Calculated properties

- In6 supported on trimethylsilylated α-cristobalite SiO2(101) with OSiMe3 and OH surface densities of 2.4 and 2.4 nm⁻², respectively, lowest form found, unreacted with the surface: r2SCAN+rVV10 (remark: this method missed its lab check; an atom lies within the surface; may include a change of the surface itself; includes the cost of raising sunken adatoms to the surface; rests on an intact structure that is metastable against reacting with the surface) energy to detach one atom as an isolated adatom 1.67 eV
- a 5-atom Fe cluster on monolayer MoSe2, lowest form found, unreacted with the surface: rev-vdW-DF2 (remark: the same calculation in r2SCAN+rVV10 missed its lab check; rests on an intact structure that is metastable against reacting with the surface; a cluster changed between flat and heaped in this method; the flat form isn't level) energy to detach one atom as an isolated adatom 1.34 eV, energy to split into adsorbed clusters of 3 and 2 atoms 2.61 eV